First-principles data

| Compound | Symmetry | Case | Theory | Density of electronic states g(E) within roughly 0.2 eV on either side of the Fermi level [states/eV per atom] | ⟨vF⟩ [10⁵ m/s] | E_strain [meV atom⁻¹] | Uniaxial stress (tension positive) [GPa] |
|---|---|---|---|---|---|---|---|
| NbS2 | R-3m | -3% uniaxial strain along [11-20], other dimensions held | r2SCAN+D3(BJ) | 0.549 | 4.749 | 8.932 | -5.133 |